DFT results

[GGA-PBE] Ni3La4O8 in I4/mmm, No. 139, +2% biaxial strain in the (100) plane: computed E_gap = 0.00 eV